tetragonal RuV7 (1 0 0) (space group I4/mmm), 6.3 Å thick film by DFT (r2SCAN) => mean distance to the closest neighbouring atom 2.511 angstrom, film thickness (nucleus to nucleus) 4.165 angstrom, minimum nearest-neighbour distance 2.484 angstrom
cubic TaO (1 1 0) (space group Pm-3m), 15.8 Å thick film by DFT (r2SCAN) => mean distance to the closest neighbouring atom 2.047 angstrom, film thickness (nucleus to nucleus) 14.50 angstrom, minimum nearest-neighbour distance 1.937 angstrom
tetragonal CuPt4 (1 1 0) (space group I4/m), 12.9 Å thick film by DFT (r2SCAN) => mean distance to the closest neighbouring atom 2.645 angstrom, film thickness (nucleus to nucleus) 11.70 angstrom, minimum nearest-neighbour distance 2.582 angstrom
rhombohedral BiInSe2 (11-20) (space group R3m), 6.3 Å thick film by hybrid DFT (HSE06) => mean distance to the closest neighbouring atom 2.726 angstrom, film thickness (nucleus to nucleus) 4.547 angstrom, minimum nearest-neighbour distance 2.600 angstrom
hcp Sn (11-20), 10.1 Å thick film by DFT (r2SCAN) => mean distance to the closest neighbouring atom 3.125 angstrom, film thickness (nucleus to nucleus) 7.767 angstrom, minimum nearest-neighbour distance 3.075 angstrom
InCuTiMg, (110) slab, around 11 angstroms thick, outermost indium swapped out for aluminum by DFT (PBEsol) => mean distance to the closest neighbouring atom 2.650 angstrom, thickness between the outermost atoms 8.945 angstrom, distance from a substituted site to the nearest host atom in the film 2.835 angstrom
orthorhombic Co3B (1 0 0) (space group Pnma), 5.1 Å thick film by DFT (r2SCAN) => mean distance to the closest neighbouring atom 1.999 angstrom, film thickness (nucleus to nucleus) 4.469 angstrom, minimum nearest-neighbour distance 1.938 angstrom
InRhO3 (space group Pnma), (100) surface, 10.8 Å film by hybrid DFT (HSE06) => mean distance to the closest neighbouring atom 2.014 angstrom, film thickness (nucleus to nucleus) 9.808 angstrom, minimum nearest-neighbour distance 1.909 angstrom
monoclinic InMg6Ba2 (1 0 0) (space group C2/m), 10.6 Å thick film by DFT (r2SCAN) => mean distance to the closest neighbouring atom 3.114 angstrom, film thickness (nucleus to nucleus) 9.044 angstrom, minimum nearest-neighbour distance 2.878 angstrom
tetragonal Ru2Mg2P (1 0 0) (space group P4/mbm), 12.0 Å thick film by DFT (r2SCAN) => mean distance to the closest neighbouring atom 2.419 angstrom, film thickness (nucleus to nucleus) 11.07 angstrom, minimum nearest-neighbour distance 2.186 angstrom
Au8CuGe2 (space group C2/m), (010) surface, 16.0 Å film by DFT (PBEsol) => mean distance to the closest neighbouring atom 2.672 angstrom, film thickness (nucleus to nucleus) 14.81 angstrom, minimum nearest-neighbour distance 2.571 angstrom
orthorhombic Rh3Mn2Ge (0 1 0) (space group Cmmm), 6.4 Å thick film by DFT (PBEsol) => mean distance to the closest neighbouring atom 2.525 angstrom, film thickness (nucleus to nucleus) 4.348 angstrom, minimum nearest-neighbour distance 2.438 angstrom
GaF3, (10-10) film, about 7 Å thick, with Br for the outermost F by DFT (PBEsol) => mean distance to the closest neighbouring atom 1.870 angstrom, thickness between the outermost atoms 9.330 angstrom, distance from a substituted site to the nearest host atom in the film 2.214 angstrom
orthorhombic Ni2Fe3 (1 0 0) (space group Pmna), 8.0 Å thick film by DFT (PBEsol) => mean distance to the closest neighbouring atom 2.355 angstrom, film thickness (nucleus to nucleus) 6.041 angstrom, minimum nearest-neighbour distance 2.309 angstrom
orthorhombic CdInBr3 (0 0 1) (space group Pnma), 15.1 Å thick film by DFT (PBEsol) => mean distance to the closest neighbouring atom 2.806 angstrom, film thickness (nucleus to nucleus) 14.04 angstrom, minimum nearest-neighbour distance 2.661 angstrom
rhombohedral Ni4Co (10-11) (space group R-3m), 6.3 Å thick film by DFT (r2SCAN) => mean distance to the closest neighbouring atom 2.386 angstrom, film thickness (nucleus to nucleus) 5.677 angstrom, minimum nearest-neighbour distance 2.375 angstrom